Computed values

Mg₃TaNb₂N₆ (magnesium tantalum niobium nitride) (space group No. 12) | r2SCAN | mean bond length at the Ta site for 6-fold coordination: 2.147 angstrom | mean bond length at the Nb site for 6-fold coordination: 2.176 angstrom
LuTaSe₄ (lutetium tantalum selenide) (space group No. 13) | HSE06 | mean bond length at the Ta site for 6-fold coordination: 2.567 angstrom
TaNbTiSnS8 (space group P-1) | r2SCAN+D3(BJ) | mean bond length at the Ta site for 6-fold coordination: 2.463 angstrom
Mg₃Ta₂NbN₆ (magnesium tantalum niobium nitride) (space group No. 12) | r2SCAN | mean bond length at the Ta site for 6-fold coordination: 2.153 angstrom | mean bond length at the Nb site for 6-fold coordination: 2.185 angstrom
Lu₂TaNbSe₈ (lutetium tantalum niobium selenide) (space group No. 3) | HSE06 | mean bond length at the Ta site for 6-fold coordination: 2.566 angstrom | mean bond length at the Nb site for 6-fold coordination: 2.570 angstrom
strontium metatantalate (space group No. 12) | r2SCAN | mean bond length at the Ta site for 6-fold coordination: 2.018 angstrom